Calculated properties

| Formula | Symmetry | Case | Theory | Remark | Result |
|---|---|---|---|---|---|
| breaking of the Hf–O bond of cluster Hf(OH)3–OY(OH)2(H2O) (model of doped or mixed HfO2) by HF with H3O⁺ in water | - | 3 extra explicit H2O, [preassociated etchant] = 1 M, via initial coordination of the entering group to the metal | ωB97M-V/C-PCM//B3LYP-D4 | this method missed its lab check; the metal has fewer neighbors than in many solids, so may react far more easily than its film; the metal may hold too few waters; ωB97M-V's barriers on metals are below measured ones; forms with a further bridge, which can be much lower, were left out | Gibbs free energy barrier at 25 °C (largest rise from the reactants or any preceding minimum) 55.7 kJ mol⁻¹; log₁₀(k_TST/s⁻¹) per bond (25 °C, [preassociated etchant] = 1 M) 3.0 |
| second transition state in the aqueous oxidation of the Ge-Si bond of Ge(OH)2-Si on an edge of a ten-atom cage cut from silicon and capped with H, as on a (100) face, with Si elsewhere (a cluster model of SiGe) by H2O2 | - | 3 further explicit waters, etchant at 1 mol/L, multistep oxidation; at this point: Ge-Si breaks and H transfer | B3LYP-D4/C-PCM | - | Ge–Si distance to the leaving group 2.889 Å; imaginary frequency magnitude 388 cm^-1 |
| InF3(01-12) | - | reaction In(tfac)* + 2 F* → In vacancy + InF2(tfac)(g) (tfac = trifluoroacetylacetonate) at a top In atom (originally bonded to 6 F), 1.17 nm² supercell | rev-vdW-DF2//r2SCAN+rVV10 | not checked against measurements | E_des of the etch product 3.90 eV |
| α-cristobalite SiO2(101) with 4.9 single silanols per nm² | - | band of the symmetric Si-Cl stretch of Cl bonded to Si (one mode per cell) at the reacting site after the step O-SiMe3* + SiCl4 → O-SiCl3* + SiMe3Cl (earlier: SiMe3(NMe2) binds at O-H and loses NMe2 as HNMe2), 1.6 nm² cell | GGA-PBEsol | not checked against measurements; the product may have lower forms; less sure, as it couples to atoms that were held; rough, from few k-points | IR band intensity per simulation cell (sum over both field directions parallel to the surface) 1.4 km/mol |
| amorphous In-Zn oxide (In:Zn = 1:1) | - | Zn atom (bonded to 4 O at 1.92 to 2.06 Å), defect-free, quenched sample 7 | r²SCAN | such values missed their lab check; a learned potential made the glass | electric quadrupole interaction constant C_Q(⁶⁷Zn) 21.2 MHz; quadrupolar asymmetry 0.54 |
| 4H-SiC(0001), with one H on each top Si atom | - | etch step (*C)SiF3 + HF(g) → *CH + SiF4(g) (HF breaking the last Si-C back bond; once the site has reacted with 2 HF), 0.98 nm² cell | HSE06-D3(BJ)//r2SCAN+rVV10 | not checked against measurements; on the hexagonally stacked one of this polytype's two terraces | ΔE_ads prior to reaction (< 0 when bound) -0.21 eV |
| amorphous In-Ga-Zn oxide (In:Ga:Zn = 4:2:3) | - | In atom (bonded to 5 O; 3.78 Å from the defect) at an O vacancy with one H 3.4 Å away (charge -1; as H on metal; the missing O was bonded to 1 In, 1 Ga and 2 Zn; the metals nearest to the vacant site are In at 1.4 Å, In at 2.1 Å, In at 2.1 Å, Zn at 3.0 Å and Ga at 3.4 Å) | LAK on r2SCAN geometries | such values missed their lab check, which had only other elements; a learned potential made the glass; metals trap two of the electrons, and in HSE06 such forms are almost never as stable as charge +1 | ¹¹⁵In quadrupolar coupling constant C_Q -182 MHz |
| O vacancy near the interface of Al2O3 on SiO2 on Si(001) | - | 2.6 Å into the amorphous SiO2 from interface 4, the lower (001) face of Si against SiO2, at a site bonded to 2 Si, Fermi level at the VBM of Si, against O2 molecules | HISS | one site in one model; the defect moves or rebonds away from this site; not checked against measurements | E^f (q = +2) 5.76 eV; E^f (q = +1) 6.28 eV |
| the gas-phase abstraction MoO2Cl2 + GeH3 → MoO2Cl + GeH3Cl | - | - | CCSD(T)//ωB97X-D3(BJ) | the same calculation in ωB97M-V missed its lab check on activation energies; the saddle lies below the separated products; part of the path wasn't followed, so the barrier may be higher; its basis overbinds saddles with such heavy atoms, so the barrier is probably too low | transition-state enthalpy at 298 K (relative to the separated reactants, doublet path) -10.7 kJ/mol |
| reaction Ni(tmeda)Cl* + Al(C2H5)3Cl* → Ni(tmeda)(C2H5)Cl* + Al(C2H5)2Cl* on Al-terminated Ni2Al3(10-11) | - | tmeda: tetramethylethylenediamine | r2SCAN+rVV10//rev-vdW-DF2 | the same calculation in rev-vdW-DF2 missed its lab check; the path may rise further; only an estimate, as no saddle converged | E_act vs. separately adsorbed reactants 1.15 eV |
| bare AlN(10-10) | - | ordered monolayer of the carboxylic acid C12H22O2 (R-COOH → RCOO* + H*, R = undec-10-enyl, H* on a surface anion), 4.32 molecules per nm², 2 per cell | rev-vdW-DF2 | this kind of calculation missed its lab check | d_SAM (top uncoated-surface atom to top adsorbate atom, excl. H) 13.9 Å |
| amorphous oxide with a metal composition of In:Ga:Zn = 1:3:6 | - | Ga atom (bonded to 4 O; 3.72 Å from the defect) at interstitial H (charge -1; as a hydroxyl; nearest metals Zn at 2.3 Å, Zn at 2.4 Å, Ga at 2.6 Å, Zn at 2.6 Å and In at 3.0 Å) | LAK on r2SCAN geometries | such values missed their lab check; a learned potential made the glass; metals trap two of the electrons, and in HSE06 such forms are almost never as stable as charge +1; includes a lasting rearrangement of the glass; the sign means little, as η is near 1 | ⁷¹Ga QCC (C_Q) -7.6 MHz |
| single S atom adsorbed on clean GaN(10-10) | - | - | transition-state theory on HSE06//r2SCAN+rVV10 with r2SCAN+rVV10's prefactor | the same calculation in r2SCAN+rVV10 missed its lab check on barriers; assumes that the spin changes freely along the path | hopping rate per path in the second easiest direction at 25 °C 1.4e-13 s⁻¹; hopping rate per path in the second easiest direction at 100 °C 2.7e-08 s⁻¹; hopping rate per path in the second easiest direction at 250 °C 0.027 s⁻¹; hopping rate per path in the second easiest direction at 400 °C 59 s⁻¹ |
| fluorinated anatase TiO2(101), with 5.2 terminal F and 5.2 bridging F per nm² | - | surface Ti atom (bonded to 2 F and 4 O, and to N of the adsorbate; 1.3 Å below the adsorbate-free surface's top heavy atom) beside intact adsorbed pyridine, coverage 0.86 per nm² | r2SCAN on r2SCAN+rVV10 geometries | less sure, as electrons probably drifted into a level that the hole pulls down | atoms-in-molecules (AIM) charge on Ti with the core vacancy present and its charge counted 2.13 e |
| a-GaZnO (Ga:Zn = 5:1) | - | O atom (bonded to 2 Ga; to 3 Ga without the defect; 3.83 Å from the defect) at an O vacancy (charge +2; the missing O was bonded to 3 Ga; nearest metals Ga at 1.8 Å, Ga at 2.4 Å, Ga at 2.6 Å, Ga at 2.9 Å and Ga at 3.3 Å) | HSE06 on r2SCAN geometries | such values missed their lab check; a learned potential made the glass; includes a lasting rearrangement of the glass | ¹⁷O quadrupolar coupling constant C_Q 5.84 MHz |
| amorphous oxide with a metal composition of In:Ga:Zn = 3:2:1 | - | Ga atom (bonded to 4 O; 3.05 Å from the defect) at an O vacancy (charge +2; the missing O was bonded to 3 In; nearest metals In at 2.0 Å, In at 2.3 Å, In at 2.4 Å, Ga at 3.1 Å and Ga at 3.4 Å) | r²SCAN | not checked against measurements; a learned potential made the glass; without the cell's charged background, about 0.2 eV higher per unit of positive charge; with the core hole its sign may differ | initial-state chemical shift of the Ga 1s binding energy from its mean in the defect-free film -0.25 eV; change in the atom's initial-state Ga 1s binding energy on introducing the defect -0.28 eV |
| alpha-aluminium oxide | R-3c, rhombohedral | (V_O + Mg_Al) complex, M_tot = 1 μ_B at q = 0, M_tot = 0 μ_B at q = -1 | HSE06 + one-dimensional multiphonon theory | such values missed their lab check badly, and real capture can be far faster | direct MPE electron capture cross section at 300 K (initial charge 0) 1.2e-18 cm²; direct MPE electron capture cross section at 150 K (initial charge 0) 7.5e-19 cm²; direct MPE electron capture cross section at 450 K (initial charge 0) 3.5e-18 cm²; electron trapping coefficient at 300 K via direct multiphonon emission, trap charge state 0 prior to capture 2.3e-11 cm³/s; Ea of the electron capture cross section around 300 K, defect initially in charge state 0 0.05 eV |
| monoclinic HfO2(001) on amorphous SiO2 | - | Si atom (bonded to 3 O at 1.68 to 1.71 Å and 1 Hf at 2.86 Å; 1.3 Å from the defect's centre; 0.6 Å into the amorphous SiO2 from the interface) at an O vacancy (charge -1; spin moment 1 μB; 0.6 Å into the amorphous SiO2 from the interface) in a stack | HSE06 ΔSCF | atoms' shifts narrowly missed their lab check; one small model of the interface; the mean of any spin-split line; the frozen core made Si's shifts 12% too large in test molecules | XPS binding-energy shift of Si 2p from the same atom's defect-free value -1.79 eV |
| a-InZnO (In:Zn = 1:3) | - | O atom (bonded to 2 In and 1 Zn; 3.08 Å from the defect) at an O vacancy with one H 3.9 Å away (charge -1; as H on metal; the missing O was bonded to 1 In and 3 Zn; the metals nearest to the vacant site are Zn at 1.5 Å, Zn at 1.7 Å, Zn at 1.8 Å, Zn at 2.6 Å and Zn at 2.9 Å) | r²SCAN | not checked against measurements; a learned potential made the glass; metals trap two of the electrons, and in HSE06 such forms are almost never as stable as charge +1; without the cell's charged background, about 0.2 eV higher per unit of positive charge; with the core hole its sign may differ | initial-state chemical shift of the O 1s binding energy from its mean in the defect-free film -0.53 eV; change in the atom's initial-state O 1s binding energy on introducing the defect -0.05 eV |
| niobium disilicide | P6222, hexagonal | free-standing (10-10) nanofilm (thickness 1.2 nm), 17-atomic-layer slab with two Si-terminated surfaces, each cleaved 0.66 Å above the underlying Si layer | r²SCAN | not checked against measurements | energy per atom relative to the bulk crystal at 0 K (excess atoms referenced to diamond-structure Si) 0.301 eV atom⁻¹; 0 K surface excess energy per nominal area with a diamond-cubic silicon reservoir for off-stoichiometric atoms 1.98 J/m2 |
| freestanding (011)-oriented nonpolar Pbcn ZrO2 thin film with a thickness of 12 cation layers | - | 5.0 x 5.6 x 5.2 Å reference cell for hkl, uncovered surfaces | PBEsol on r2SCAN+rVV10 geometries | not checked against measurements; the Pbcn crystal isn't quite a minimum; it may have no barrier to the lower form; only metastable | surface energy γ (mean of both faces) 1.6 J/m2; relative energy with the bulk monoclinic (P21/c) phase set to zero 475.2 meV per cation |
| a-InGaO (In:Ga = 1:1) | - | random O atom, defects: none | r2SCAN with a full core hole | such values missed their lab check; a learned potential made the glass | max E_centroid across 64 sites for O K-edge XAS (528–548 eV, 1 eV broadening, calibrated on the measured ZnO peak) 539.03 eV; O K-edge centroid scatter (1σ, 64 sites) 0.27 eV; site-averaged O K-edge NEXAFS centroid for the 15 atoms with a first coordination shell of 2 In and 1 Ga (528–548 eV window, 1 eV broadening, calibrated to the experimental peak position of ZnO) 538.54 eV; site-averaged O K-edge NEXAFS centroid for the 12 atoms with a first coordination shell of 2 In and 2 Ga (528–548 eV window, 1 eV broadening, calibrated to the experimental peak position of ZnO) 538.64 eV; normalized first moment of the O K-edge absorption spectrum over 528–548 eV (1 eV broadening, calibrated to the measured ZnO peak, 7-site average for O bound to 3 In) 538.17 eV; site-averaged O K-edge NEXAFS centroid for the 6 atoms with a first coordination shell of 3 In and 1 Ga (528–548 eV window, 1 eV broadening, calibrated to the experimental peak position of ZnO) 538.41 eV |
| gaseous Cr(C2H4)(CO)4⁺ | - | quartet, cation of: tetracarbonyl(ethylene)chromium | B2GP-PLYP-D3(BJ)//ωB97X-D3(BJ) | a ground state's spin is unsure; spin-contaminated | electronic energy difference E(doublet) − E(quartet) -0.41 eV |
| gas-phase dissociation YEt2(NH2)⁻ (rearranged) → YEt2⁻ (rearranged) + NH2 | - | - | ωB97M-V//ωB97X-D3(BJ) | not checked against measurements | dissociation energy D_0 3.83 eV |